DFT results

ScSn2TaO6 (Amm2) was studied in r2SCAN, where its electron effective mass m* equals 0.39 m0. Within r2SCAN+rVV10, Zn6SeSTe4 (I222, #23) ((010) in-plane biaxial strain of -1.6%) is found to have an energy relative to the unstrained structure of 4.489 meV per atom and an avg. in-plane stress (+ = tension) of -1.976 GPa. Sc3MoRu2 (P4/mmm, #123) was studied in LDA, where its average volume per atom equals 16 Å³/atom. VIr2Zn (P4/mmm) was studied in MACE-MPA-0 (machine-learned potential), where its G_Hill equals 91.85 GPa, its E_VRH equals 242.4 GPa, its elastic modulus C11 equals 401.5 GPa, its elastic modulus C12 equals 116.8 GPa, its elastic modulus C13 equals 192.8 GPa and its elastic modulus C33 equals 239.4 GPa. In3Al2P2As3 (R3m) was studied in r2SCAN+SOC, where its formation energy from the elements equals -0.5 eV atom⁻¹. Within r2SCAN, MgHf2Au3 (P4/mmm, #123) (at 2.5 GPa) is found to have a density of states within about 0.2 eV of the Fermi energy of 0.705 states/eV per atom. Within r2SCAN+D3(BJ), inverse perovskite Ca3SnO ((110) in-plane biaxial strain of +0.75%) (remark: doubtful: the gap is so narrow that the bands may be crossed or inverted) is found to have a calculated lowest direct bandgap of 0.102 eV. Zr2TaSiC4 (P3m1, #156) ((11-20) in-plane biaxial strain of +1.5%) was studied in rev-vdW-DF2, where its density of states within about 0.2 eV of the Fermi energy equals 0.396 states/eV per atom. Within HSE06+D3(BJ), ZrSn2S2Se4 (P3m1, #156) is found to have a calculated energy gap of 1.1 eV. ordered In0.5Al0.5N (Pmn21, #31) (ε_[010] = -0.8%, uniaxial) was studied in r2SCAN, where its average volume per atom equals 13 Å³/atom. Within PBEsol, MgScZn4 (Pmmm, #47) is found to have an average volume per atom of 16 Å³/atom. Within HSE06, ordered Mg0.2Zn0.8S0.6Te0.4 (Imm2, #44) (ε_[100] = +2%, uniaxial) is found to have a calculated energy gap of 2.1 eV. Within r2SCAN, CaSiN2 (I-42d, #122) (at 15 GPa) is found to have a calculated energy gap of 4.6 eV. Experimentally, CaSiN2 (orthorhombic, Pbca) at ambient pressure has an optical gap of 4.16 eV (powder, diffuse reflection spectrum). Within r2SCAN, LaZrCo2 (P4/mmm, #123) is found to have a formation energy from the elements of 0.0 eV atom⁻¹. Within HSE06, rock-salt VC (sheared by +1.12% between the [110] and [001] axes) is found to have a calculated energy gap of 0.0 eV. Experimentally, unstrained VC (NaCl type, Fm-3m) has a band gap of 0 eV (a metal, no gap). HfTiLi2 (P4mm) (on the lattice of HfTiAg2) was studied in TPSS (remark: doubtful: the cell isn't fully relaxed), where its density of states within about 0.2 eV of the Fermi energy equals 0.829 states/eV per atom and its mean Fermi speed equals 3.112 10⁵ m/s. MnRh (Pm-3m, #221) ((110) in-plane biaxial strain of +2.4%) was studied in HSEsol (remark: without LO-TO splitting), where its highest-frequency Γ mode without LO–TO splitting equals 234 1/cm. Within HSE12s, CsRb2As (Fm-3m) is found to have a bulk modulus B0 of 16 GPa. BaBiO2I (I4mm, #107) was studied in MACE-MPA-0 (machine-learned potential), where its formation energy from the elements equals -1.9 eV atom⁻¹. Within HSE06, Ta2Si (P4/nmm) is found to have a density of states within about 0.2 eV of the Fermi energy of 0.357 states/eV per atom. KCl3 (R-3m, #166) was studied in HSE06, where its average volume per atom equals 40 Å³/atom. Ti3NbMoGa3 (P4mm, #99) was studied in optB86b-vdW, where its density of states within about 0.2 eV of the Fermi energy equals 1.096 states/eV per atom. Within HSE06, MgRhZn (Amm2) (+3% biaxial strain in the (100) plane) is found to have a density of states within about 0.2 eV of the Fermi energy of 0.213 states/eV per atom, an energy relative to the unstrained structure of 17.37 meV per atom and an avg. in-plane stress (+ = tension) of 5.694 GPa. ordered Mg0.5Cd0.5SiP2 (I-4, #82) was studied in LDA, where its calculated energy gap equals 1.4 eV. MoFe4 (I4/m, #87) was studied in PBEsol+DMFT, where its calculated energy gap equals 0.0 eV. Fe4TiSi3 (P4/mmm, #123) was studied in HSE06, where its calculated energy gap equals 1.1 eV. Within r2SCAN, AlTaGe (P4/nmm, #129) is found to have an average volume per atom of 17 Å³/atom. Within r2SCAN, ordered AlP0.75As0.25 (I-42m, #121) (ε_[001] = +1.2%, uniaxial) is found to have an average strain perpendicular to the loading direction of -0.385 %. CaLaAsSe (R3m) was studied in PBEsol, where its average volume per atom equals 27 Å³/atom. Sc2AgCu (Cmcm, #63) was studied in PBEsol, where its average volume per atom equals 18 Å³/atom. Within PET-OMAD-S (machine-learned potential), GaAl3SbAs3 (R3m) (-2.4% uniaxial strain along [1-100]) (remark: without LO-TO splitting) is found to have a highest-frequency Γ mode without LO–TO splitting of 361 1/cm. In5Ga2N7 (R3m) was studied in PET-OMAD-S (machine-learned potential), where its formation energy from the elements equals -0.1 eV atom⁻¹.